DFT results

rev-vdW-DF2//r2SCAN+rVV10 predicts that the reaction Ru(EtCp)2 → C14H17Ru* + H* (by C-H scission; Ru(EtCp)2 = bis(ethylcyclopentadienyl)ruthenium) at a full inhibitor layer of isopropanol (bound by iPrOH → C3H7O* + ½ H2; 3.4 per nm²) on clean Cu(111) (simulation cell cross-section 1.48 nm²) (remark: not checked against measurements; the inhibitors move aside, over an unknown barrier) has a transition-state energy relative to the separated reactants of 1.62 eV, an activation energy from the adsorbed state of 2.18 eV, an ETS(inhibited) − ETS(uninhibited), each at its best site of 1.28 eV and a reaction energy from the separated reactants to the adsorbed products of 1.02 eV.
ωB97M-V//r2SCAN+rVV10 gives the reaction O-H* + Ru(EtCp)2 → O-Ru(EtCp)* + EtCpH (Ru(EtCp)2 = bis(ethylcyclopentadienyl)ruthenium) at a full inhibitor layer of (dimethylamino)trimethylsilane (bound by SiMe3(NMe2) + H* → SiC3H9* + C2H7N; 3.1 per nm²) on hydroxylated (-111) surface of monoclinic HfO2 with terminal and bridging OH coverages of 2.3 and 2.3 nm⁻², respectively (simulation cell cross-section 1.31 nm²) (remark: not checked against measurements; from a constrained structure, not a true saddle) a transition-state energy relative to the separated reactants of 5.81 eV and an ETS(inhibited) − ETS(uninhibited), each at its best site of 4.53 eV.
optB88-vdW//r2SCAN+rVV10 gives the reaction [C4H7O2]* + MoCl5 → Cl* + [C4H7O2]MoCl4* at a full inhibitor layer of butanoic acid (bound by nPrCOOH → C4H7O2* + ½ H2; 5.6 per nm²) on clean TiN(100) (simulation cell cross-section 1.78 nm²) (remark: not checked against measurements; from a constrained structure, not a true saddle) a transition-state energy relative to the separated reactants of 2.05 eV.
rev-vdW-DF2//r2SCAN+rVV10 predicts that the reaction [C6H5O]* + Hf(NMe2)4 → NMe2* + [C6H5O]Hf(NMe2)3* (Hf(NMe2)4 = tetrakis(dimethylamido)hafnium) at a full inhibitor layer of phenol (bound by phenol → C6H5O* + ½ H2; 2.7 per nm²) on clean W(110) (simulation cell cross-section 1.48 nm²) (remark: not checked against measurements; an unconfirmed saddle) has a transition-state energy relative to the separated reactants of 0.58 eV and an activation energy from the adsorbed state of 1.44 eV.
r2SCAN+rVV10 gives the reaction Ru(tmm)(CO)3 → C7H5O3Ru* + H* (by C-H scission; Ru(tmm)(CO)3 = tricarbonyl(trimethylenemethane)ruthenium) at a full inhibitor layer of diethyl disulfide (bound by Et2S2 → 2 C2H5S*; 2.5 per nm²) on clean Ru(0001) (simulation cell cross-section 1.57 nm²) (remark: not checked against measurements; an unconfirmed saddle; the inhibitors move aside, over an unknown barrier) a transition-state energy relative to the separated reactants of 0.68 eV, an activation energy from the adsorbed state of 1.09 eV and an ETS(inhibited) − ETS(uninhibited), each at its best site of 4.31 eV.
rev-vdW-DF2//r2SCAN+rVV10 gives the reaction Mo(NMe2)3* + H2 → MoH(NMe2)2* + HNMe2 on methylated amorphous SiO2 (a model of SiOCH), with 2.8 Si-CH3 and 1.4 OH per nm², carrying the product of O-H* + Mo(NMe2)4 → O-Mo(NMe2)3* + HNMe2 (simulation cell cross-section 1.45 nm²) (remark: not checked against measurements; one patch of a glass that a learned potential made; the reference surface isn't in its lowest form; the reference surface relaxed to a lower form; the slab may have a lower form) a transition-state energy relative to the separated reactants of 0.99 eV.
r2SCAN+rVV10 predicts that the reaction Ru(EtCp)2 → Ru(EtCp)* + EtCp* (Ru(EtCp)2 = bis(ethylcyclopentadienyl)ruthenium) at a full inhibitor layer of butanethiol (bound by BuSH → C4H9S* + ½ H2; 7.0 per nm²), less one molecule per cell, on clean Rh(111) (simulation cell cross-section 0.99 nm²) (remark: not checked against measurements; a surface atom is drawn up, over an unknown barrier; from a constrained structure, not a true saddle; r2SCAN+rVV10's magnetism here may be an artefact; the reference layer relaxed to a lower form) has a transition-state energy relative to the separated reactants of 5.03 eV, an activation energy from the adsorbed state of 5.75 eV and an ETS(inhibited) − ETS(uninhibited), each at its best site of 7.53 eV.
r2SCAN+rVV10 predicts that the reaction O-[C4H12NSi]* + MoCl5 → O-MoCl4* + [C4H12NSi]Cl at a full inhibitor layer of bis(dimethylamino)dimethylsilane (bound by SiMe2(NMe2)2 + H* → SiC4H12N* + C2H7N; 2.0 per nm²), less one molecule per cell, on amorphous MoO3 with 4.1 × 10¹⁴ OH/cm² (model of Mo native oxide) (simulation cell cross-section 1.46 nm²) (remark: not checked against measurements; an unconfirmed saddle; one patch of a glass that a learned potential made) has a transition-state energy relative to the separated reactants of 0.25 eV and an activation energy from the adsorbed state of 1.69 eV.
ωB97M-V//r2SCAN+rVV10 gives the reaction [C2H3O2]* + HfCl4 → Cl* + [C2H3O2]HfCl3* at a full inhibitor layer of acetic acid (bound by AcOH + OH* → C2H3O2* + H2O; 4.5 per nm²), less one molecule per cell, on m-ZrO2(-111) hydroxylated with 4.5 bridging OH nm⁻² (simulation cell cross-section 1.33 nm²) (remark: not checked against measurements; a higher saddle may lie on the way; an unconfirmed saddle) a transition-state energy relative to the separated reactants of -2.37 eV and an activation energy from the adsorbed state of 0.23 eV.
r2SCAN+rVV10 predicts that the reaction [C5H7O2]* + MoF6 → F* + [C5H7O2]MoF5* at a full inhibitor layer of acetylacetone (enol) (bound by Hacac → C5H7O2* + ½ H2; 3.3 per nm²) on clean Mo(110) (simulation cell cross-section 1.54 nm²) (remark: not checked against measurements) has a transition-state energy relative to the separated reactants of 1.01 eV and a reaction energy from the separated reactants to the adsorbed products of -0.96 eV.
rev-vdW-DF2//r2SCAN+rVV10 predicts that the reaction [C6H5N]H* + InCp → [C6H5N]In* + CpH (InCp = (cyclopentadienyl)indium) at a full inhibitor layer of aniline (bound by aniline + OH* → C6H6N* + H2O; 4.5 per nm²) on OH-terminated amorphous Al2O3 (7.2 OH nm⁻²) (simulation cell cross-section 1.11 nm²) (remark: not checked against measurements; from a constrained structure, not a true saddle; one patch of a glass that a learned potential made; the slab has a lower form) has a transition-state energy relative to the separated reactants of 3.57 eV and an activation energy from the adsorbed state of 3.87 eV.
optB88-vdW//r2SCAN+rVV10 predicts that the reaction O-[C5H13O2Si]* + HfCl4 → O-HfCl3* + [C5H13O2Si]Cl at a full inhibitor layer of trimethoxy(propyl)silane (bound by Si(nPr)(OMe)3 + H* → SiC5H13O2* + CH4O; 2.0 per nm²) on amorphous WO3 with 4.1 OH per nm² (a model of tungsten's native oxide) (1.46 nm² cell) (remark: not checked against measurements; from a constrained structure, not a true saddle; one patch of a glass that a learned potential made) has a transition-state energy relative to the separated reactants of 1.52 eV and an activation energy from the adsorbed state of 2.54 eV.
ωB97M-V//r2SCAN+rVV10 predicts that the reaction [C9H21NO3Si]H* + Ru(EtCp)2 → [C9H21NO3Si]Ru(EtCp)* + EtCpH (Ru(EtCp)2 = bis(ethylcyclopentadienyl)ruthenium) at a full inhibitor layer of (3-aminopropyl)triethoxysilane (bound by APTES → SiC9H22NO3* + H*; 1.7 per nm²) on NH2/NH-terminated amorphous Si3N4 (4.3 NH2/nm², 4.3 NH/nm²) (simulation cell cross-section 1.16 nm²) (remark: not checked against measurements; a spectator ligand has slipped on or left its metal; an unconfirmed saddle; its edge-sharing tetrahedra may be unusually reactive; one patch of a glass that a learned potential made; the reference layer relaxed to a lower form; the slab has a lower form) has a transition-state energy relative to the separated reactants of 3.24 eV and an activation energy from the adsorbed state of 4.34 eV.
rev-vdW-DF2//r2SCAN+rVV10 gives the reaction Ru(tmm)(CO)3 → C7H5O3Ru* + H* (by C-H scission; Ru(tmm)(CO)3 = tricarbonyl(trimethylenemethane)ruthenium) at a full inhibitor layer of pyridine (bound by pyridine → C5H4N* + ½ H2; 4.2 per nm²) on bare Pt(111) (1.67 nm² cell) (remark: not checked against measurements; the inhibitors move aside, over an unknown barrier) a transition-state energy relative to the separated reactants of 1.62 eV, an activation energy from the adsorbed state of 2.05 eV, an ETS(inhibited) − ETS(uninhibited), each at its best site of 3.94 eV and a reaction energy from the separated reactants to the adsorbed products of 1.12 eV.
optB88-vdW//r2SCAN+rVV10 gives the reaction Ru(cymene)(chd·H)* + H2 → RuH(cymene)* + chd·H2 on AlN(0001), with NH2 on three in four of the top Al atoms and NH3 on the rest, carrying the product of N-H* + Ru(cymene)(chd) → N-Ru(cymene)(chd·H)* (simulation cell cross-section 1.00 nm²) (remark: not checked against measurements; a higher saddle may lie on the way; a lower path may exist; the polar slab has an unscreened field; the precursor's own reaction is doubtful) a transition-state energy relative to the separated reactants of 1.18 eV and a largest barrier from a minimum on the path itself of 0.28 eV.
rev-vdW-DF2//r2SCAN+rVV10 gives the reaction [C6H5N]H* + Hf(NMe2)4 → [C6H5N]Hf(NMe2)3* + HNMe2 (Hf(NMe2)4 = tetrakis(dimethylamido)hafnium) at a full inhibitor layer of aniline (bound by aniline → C6H6N* + H*; 3.6 per nm²), less one molecule per cell, on bare CoSi2(111), ending in a Si-Co-Si trilayer (1.10 nm² cell) (remark: not checked against measurements; an unconfirmed saddle; the true top may be higher) a transition-state energy relative to the separated reactants of -0.13 eV and an activation energy from the adsorbed state of 0.69 eV.